At the rSCAN level, NaSnF2Br [P21/m, #11] (remark: doubtful) shows a hole effective mass m_h* harmonically averaged over directions of 1.369 m_e. At the r²SCAN+SOC level, aluminum replacing gallium (AlGa) (next to 3 Pd, 2 Pt and 6 Ti) in Ti2PtPdGa2 [P-6m2, #187] (site fraction 1/12) (remark: doubtful: it includes the strain energy of another functional's geometry) shows a substitution energy of -0.17 eV. According to r²SCAN+rVV10, the (110) facet of BeCdO2 [I-42d, #122] (4.9 Å thick layer) (remark: doubtful: it includes the strain energy of another functional's geometry) has a specific surface energy of 1.25 J m-2. At the DFT (LDA) level, bismuth replacing mercury (BiHg) in HgZn2S3 [P21, #4] (site fraction 1/4) shows a calculated largest energy gap near the Fermi level of 1.105 eV and a calculated HOMO-LUMO gap of 0.000 eV. At the DFT (r2SCAN) level, the (100) surface of TiRu4Ge3 [I4/mmm] (6.4 Å film) shows a nearest-neighbor distance averaged over all atoms of 2.525 angstrom, a slab thickness between the outermost nuclei of 4.657 angstrom and a shortest nearest-neighbor distance of 2.470 angstrom. At the SevenNet-0 (machine-learned potential) level, SrHOBr [P63mc] shows a Hill shear modulus of 13.54 GPa, an E_VRH of 35.55 GPa, an elastic stiffness constant C11 of 59.74 GPa, an elastic stiffness constant C12 of 24.47 GPa, an elastic stiffness constant C13 of 17.73 GPa and an elastic stiffness constant C33 of 48.39 GPa. According to DFT (r2SCAN), the (101) facet of Ru4FeIr4 [I4/mmm, #139] (10.2 Å thick layer) (remark: doubtful) has a specific surface energy of 3.21 J m-2. According to DFT-PBEsol, a neutral Hf interstitial in HfZr2Pd [P4/mmm] (32-atom cell) has a D(E) averaged from about 0.4 eV below to about 0.4 eV above E_F of 0.964 states/eV per atom.